Compound	Space group	System	Functional	Remark	Ionization potential (IP) [eV]
MgCdS2	Pmc21	(010) surface, 14.1 Å film	r²SCAN	-	6.64
orthorhombic SrGeOSe2	P2_12_12_1	(100) surface, 9.3 Å thick layer	r²SCAN	-	5.59
Cd3Zn2Te5	Cm	(010) surface, 4.5 Å film	HSE06	-	5.89
Li2TlAsS4	I-42m	(100) surface, 13.2 Å film	r2SCAN+SOC	-	6.19
orthorhombic Mg2GeO4	Fddd	(001) surface, 5.4 Å thick layer	vdW-DF2	-	7.00
trigonal BaMnPtO6	P312	(11-20) surface, 10.2 Å thick layer	r2SCAN+rVV10	-	5.99
MgLa2SiO6	I4/m	(100) surface, 5.4 Å film	HSE06	-	6.55
trigonal Al2WO6	P-31m	(11-20) surface, 4.8 Å thick layer	HLE17	-	9.17
In4Se3S	-	Ga replacing In (site 1 of 4) in a sheet, 12.5% Ga substitution	r2SCAN+D4	-	6.29
trigonal RaCa2Sb2	P-3m1	(10-11) surface, 11.9 Å thick layer	r²SCAN	-	3.53
Hf2SSe3	-	two-dimensional crystal	HSE06	-	6.28
tetragonal YBiO2I2	P4mm	two-dimensional crystal, number of layers: 1	HSE06+D3	doubtful	6.79
W2MoS4Te2	-	neutral Mo antisite on the Te site (next to 1 Mo and 2 W) in a sheet, 27-atom supercell	SCAN	doubtful	4.21
monoclinic LaY3S6	P2_1/m	(010) surface, 7.9 Å thick layer	PBEsol	-	5.56
monoclinic NbO2	P2_1/c	(001) surface, 5.1 Å thick layer	vdW-DF-cx	-	4.93
monoclinic Li2TaO3	C2/m	(010) surface, 4.4 Å thick layer	PBEsol	-	4.66
hexagonal RbMo3Se3	P6_3/m	(0001) surface, 8.9 Å thick layer	PBEsol	-	4.44
rhombohedral MgHg3ZnTe5	R3m	(11-20) surface, 4.5 Å thick layer	r2SCAN+D3(BJ)	-	5.44
frankdicksonite (BaF2)	-	(110) surface, 6.5 Å thick layer	r²SCAN	-	6.52
rhombohedral MgCd2ZnS4	R3m	(11-20) surface, 6.0 Å thick layer	HSE06	-	6.62
In4GaAs3Sb2	Cm	(010) surface, 6.6 Å film	r²SCAN	-	4.99
ScOI	-	Br replacing I (2-fold site) in a sheet, 12.5% Br substitution	TASK	doubtful	6.17
rhombohedral ScGeBiTe4	R3m	two-dimensional crystal, number of layers: 1	rev-vdW-DF2	doubtful	5.90
rhombohedral CdHg3ZnTe5	R3m	(11-20) surface, 6.8 Å thick layer	r2SCAN+D3(BJ)	-	5.24